gas-phase reaction SiH2I2 → SiHI + HI
functional: rev-vdW-DF2//PBE0-D3(BJ)
remark: the same calculation in ωB97M-V missed its lab check on main-group barriers; the saddle lies below the separated products
activation enthalpy at 298 K (one step): 219.7 kJ mol⁻¹

hydroxylated α-Al2O3(0001) slab carrying 15.3 bridging OH groups per square nanometer of surface, Al atom (bonded to F and 2 C, and to O of the surface) of intact adsorbed AlMe2F, adsorbed at a surface density of 0.73 × 10¹⁴ per cm²
functional: HSE06 ΔSCF on r²SCAN+rVV10 geometries
remark: its lab check passed, but had no case like this; its calibration, in a metal, may not carry over
Al 2p3/2 XPS binding energy referred to the vacuum level of the surface before adsorption and calibrated to a single measured peak: 77.63 eV

amorphous In-Ga-Zn oxide (In:Ga:Zn = 2:3:1), O atom (bonded to 2 In, 1 Ga and 1 Zn; 2.88 Å from the defect) at interstitial H (charge -1; as a hydroxyl; nearest metals Ga at 2.4 Å, In at 2.6 Å, Ga at 2.6 Å, In at 3.0 Å and Zn at 3.1 Å)
functional: LAK on r²SCAN geometries
remark: such values missed their lab check; a learned potential made the glass; metals trap two of the electrons, and in HSE06 such forms are almost never as stable as charge +1
C_Q(¹⁷O): 2.21 MHz

single Ti atom on freestanding pristine monolayer MoTe2 in the 1H phase
functional: rev-vdW-DF2 on r²SCAN+rVV10 geometries
remark: the same calculation in r2SCAN+rVV10 missed its lab check
binding energy at the most stable site, relative to the free atom (positive = bound): 4.78 eV
ETS (through-sheet penetration, free atom = 0): -1.59 eV

TiCl4 adsorbed on the clean ZrN(100) surface, associative (non-dissociative) adsorption at 0.73 nm⁻²
functional: rev-vdW-DF2
remark: the same calculation in r2SCAN+rVV10 missed its lab check
energy of adsorption, negative when adsorption is favorable: -5.23 eV

dried amorphous SiO2, with strained, exposed Si and 1.4 free OH per nm², reaction Ge2H6 → Ge2H5* + H* (with the H going to the surface's O, opening one of the surface's Si-O bonds), 1.45 nm² cell, gas at 10 Pa
functional: transition-state theory on optB88-vdW//r²SCAN+rVV10
remark: r2SCAN+rVV10 missed its lab check on sticking probabilities; one patch of a glass that a learned potential made; the slab has a lower form
log10 of the net rate per site in s⁻¹ at 150 °C, for this reaction in the absence of competing ones: -7.9
log10 of the net rate per site in s⁻¹ at 250 °C, for this reaction in the absence of competing ones: -6.2
log10 of the net rate per site in s⁻¹ at 350 °C, for this reaction in the absence of competing ones: -5.1
log10 of the net rate per site in s⁻¹ at 450 °C, for this reaction in the absence of competing ones: -4.4

reaction [La(H2O)9]³⁺ + C2H4NO2⁻ ⇌ [La(C2H4NO2)(H2O)8]²⁺ + H2O in aqueous solution, ligand, in any protonation state: glycinate
functional: ωB97M-V/SMD//B3LYP-D4 with 12 explicit outer waters
remark: this method missed its lab check; the method's mean absolute error on like measurements is 1.8 log units
binding constant expressed as log10 K at 25 °C: 2.5
standard Gibbs free energy of reaction at 25 °C: -14.3 kJ mol⁻¹

GaAu2 (Cmc2_1), crystal structure from r2SCAN, cell edges a, c, b in order of increasing length
functional: DFT-HSE06
ballistic conductance per unit area across the (111) plane: 0.307 ×10¹⁵ S/m²

an isolated pair of neutral Fe and Lu atoms, lowest electronic state found, relative to the separate atoms
functional: scalar-relativistic MP2
remark: not checked against measurements; less sure, as one determinant describes the pair poorly
E_int at R = 1.8 Å: 2.384 eV

AlPd (P2_13), V_PdV_Al
functional: DFT-r2SCAN
remark: not checked against measurements
migration volume: -1.5 Å^3
attempt frequency from Vineyard theory: 20 THz
absolute value of the saddle-point imaginary phonon frequency: 2.3 THz

amorphous multicomponent oxide with In, Ga and Zn cations in a mole ratio of 2:1:1, O atom (bonded to 1 In, 1 Ga and 1 Zn at 1.87 to 2.13 Å), pristine structure from quench run 1
functional: LAK on r²SCAN geometries
remark: such values missed their lab check; a learned potential made the glass
C_Q(¹⁷O): 4.62 MHz

zinc-blende SiGe, Se-for-Si substitution (Se_Si), ordered compound, not a random alloy, M_tot(q = +1) = 1 μB, M_tot(q = 0) = 0 μB
functional: DFT-r2SCAN
remark: such values missed their lab check
emission bandwidth at 0 K for electron capture by a center of charge +1: 0.06 eV
full width at half maximum of the emission band at 0 K for hole capture at charge 0: 0.06 eV